HSE06 run on RbCaBr3 (space group Pnma) finished: calculated Eg^dir = 5.96 eV, calculated E_gap with SO coupling = 5.79 eV, calculated SOC-corrected minimum direct gap = 5.79 eV
r²SCAN run on CeMgTeO6 (space group P-31c) finished: nearest-neighbour Te–O distance = 1.93 Å, nearest-neighbour Mg–O distance = 2.07 Å, nearest-neighbour Ce–O distance = 2.28 Å
r²SCAN run on Ru2GaAs (space group P4/mmm) finished: enthalpy of formation = -0.24 eV/atom
r²SCAN run on Hf6FeAs2 (space group P-62m) finished: enthalpy of formation = -0.63 eV/atom
r²SCAN run on Hf3Co2Ir (space group Cmmm) finished: R at λ = 450 nm = 47 %, R at λ = 550 nm = 42 %, R at λ = 633 nm = 43 %, R at λ = 650 nm = 43 %
r²SCAN run on Mg5Rh2AgIn2 (space group P4/mbm) finished: density of states at the Fermi level = 0.32 per eV per atom
r²SCAN run on Sc3Ge2S (space group Immm) finished: plasma energy ħω_p = 3.64 eV, rms band velocity at the Fermi level = 4.88 ×10⁵ m/s, ρλ = 19.7 ×10⁻¹⁶ Ω m², minimum unscreened plasma frequency = 2.60 eV, max. plasma freq. = 4.60 eV, electrical resistivity times electron mean free path (ρ·λ) for transport along the best axis = 13.1 ×10⁻¹⁶ Ω m²
r²SCAN run on EuMn2As2 (space group P-3m1) finished: ρλ figure of merit along the worst transport axis = 252 ×10⁻¹⁶ Ω m², transport spin polarisation = 94 %
r²SCAN run on Ta5Nb4Pd (space group P4/mmm) finished: ε1 at 633 nm = -7.4, dielectric loss factor ε″ at 633 nm wavelength = 18
r²SCAN run on Cs2Zn2O3 (space group C2/m) finished: me* = 0.34 m₀
HSE06 run on CsBr2 (space group I4/mmm) finished: calculated Eg = 2.61 eV
r²SCAN+rVV10 run on Y2SnSb (space group Cmcm) finished: Y 4d partial density of states at the Fermi level per eV per Y atom = 0.47, Sn 5s partial density of states at the Fermi level per eV per Sn atom = 0.004, Sn 5p partial density of states at the Fermi level per eV per Sn atom = 0.33, Sb 5s partial density of states at the Fermi level per eV per Sb atom = 0.001, Sb 5p partial density of states at the Fermi level per eV per Sb atom = 0.069
r²SCAN run on BiMgO(PO4) (space group P2_1/c) finished: principal component of the electric field gradient at the bismuth site = -68.5 ×10²¹ V/m², η of the EFG at Bi = 0.54, Bi quadrupolar coupling constant CQ (absolute value) = 699 MHz, frequency of the uppermost Bi NQR line = 114 MHz, principal component of the electric field gradient at the magnesium site = 0.89 ×10²¹ V/m², η of the EFG at Mg = 0.94
r²SCAN+U run on Cs2LiPuI5 (space group Cmc2_1) finished: magnetisation μ0M = 0.17 T
r²SCAN run on Y5PS4 (space group I4/m) finished: interband ε2 at 3 eV = 1.6, interband ε2 at 5 eV = 4.9
HSE06 run on Ba2Fe2As4O11 (space group I4/mcm) finished: calculated Eg^dir = 3.76 eV
r²SCAN run on PrMgNi4H4 (space group Pmn21) finished: bulk elastic modulus = 117 GPa
r²SCAN+rVV10 run on rubidium zinc chloride (space group Pnma) finished: hydrostatic pressure coefficient of the energy gap = 52.9 meV/GPa, calculated dE_g/d ln V = -0.87 eV, calculated change in the smallest direct energy gap per unit volumetric strain = -0.87 eV, modulus of hydrostatic compression = 16.4 GPa
r²SCAN + SOC run on BaBi2O6 (space group Fddd) finished: spin splitting ΔEVB = 0.00 meV, VB spin-splitting coefficient α = 0.00 eV Å, magnitude of the conduction-band spin splitting = 0.00 meV, k-linear conduction-band spin-splitting coefficient = 0.00 eV Å
r²SCAN+rVV10 shifted to the HSE06 gap run on CeHgBr6 (space group P-31m) finished: ordinary index no at 589 nm (E ⊥ c) = 2.28, refractive index for 589 nm light polarised parallel to the c-axis = 2.45
r²SCAN+rVV10 run on ordered Cs1.5RbK0.5As (space group P3m1) finished: E_hull = 21 meV/atom, E_coh = 1.82 eV/atom, theoretical density = 3.62 g cm⁻³
r²SCAN run on Pb2YSbO6 (space group C2/c), 121Sb Mössbauer spectrum finished: δIS (Sb, rel. to InSb) = 8.29 mm/s, e²qQ for Sb = -1.52 mm/s, principal component of the electric field gradient at the antimony site = 3.48 ×10²¹ V/m², η of the EFG at Sb = 0.27
HSE06 run on C10H10N4O4S2 (space group P2_1/c) finished: calculated Eg^dir = 3.48 eV, calculated E_gap with SO coupling = 3.35 eV
r²SCAN run on NiPt2Cu (space group I4/mmm) finished: magnitude of ms(Ni) with SOC = 1.08 μB, magnitude of ms(Pt) with SOC = 0.27 μB, total spin magnetization with SOC = 1.57 μB per formula unit
r²SCAN run on La2CuScS5 (space group Pnma) finished: electron DOS effective mass = 0.67 m₀, NC (300 K) = 1.4e+19 cm⁻³, energy offset of the second conduction band from the first = 0.27 eV, hole mass = 2.1 m₀, valence-band density-of-states effective mass = 1.8 m₀, effective density of states for holes at room temperature = 5.9e+19 cm⁻³
r²SCAN run on Rb2IF7 (space group C2/c) finished: me* = 6.60 m₀
r²SCAN run on bismuth vanadium tetraoxide (space group C2/c) finished: bismuth 6s occupation number per atom = 1.8, VBM-referenced center of mass of the occupied Bi 6s partial DOS = -7.66 eV, bismuth 6p occupation number per atom = 1.1, VBM-referenced center of mass of the occupied Bi 6p partial DOS = -3.60 eV, vanadium 3d occupation number per atom = 3.0, VBM-referenced center of mass of the occupied V 3d partial DOS = -2.84 eV
r²SCAN run on Mg2Ir3Si (space group R-3m) finished: interband ε2 at 3 eV = 16, interband ε2 at 5 eV = 5.7
r²SCAN run on Ca2AgSi (space group Fm-3m) finished: avg. Bader charge (Ca) = 1.35 e, avg. Bader charge (Ag) = -0.92 e, avg. Bader charge (Si) = -1.77 e
r²SCAN+U run on NiCo2Mn3(PO4)6 (space group P1) finished: phosphorus 3p occupation number per atom = 1.0, VBM-referenced center of mass of the occupied P 3p partial DOS = -5.66 eV, oxygen 2p occupation number per atom = 5.0, VBM-referenced center of mass of the occupied O 2p partial DOS = -3.53 eV
r²SCAN run on La2Rh4AlGe3 (space group P-4m2) finished: plasma energy ħω_p = 3.75 eV, rms band velocity at the Fermi level = 3.65 ×10⁵ m/s, ρλ = 14.1 ×10⁻¹⁶ Ω m², minimum unscreened plasma frequency = 2.43 eV, max. plasma freq. = 4.26 eV, electrical resistivity times electron mean free path (ρ·λ) for transport along the best axis = 11.1 ×10⁻¹⁶ Ω m²
r²SCAN shifted to the HSE06 gap run on CsRb2Ca2F7 (space group I4/mmm) finished: direct absorption onset at α = 1 μm⁻¹ = 8.35 eV, calculated E_onset − Eg = 0.09 eV, direct absorption onset at α = 10 μm⁻¹ = 10.00 eV, direct absorption coefficient at 589 nm = 0.00 per μm, ideal solar conversion efficiency of a 0.5 micron thick PV cell without phonon-assisted absorption = 0.0 %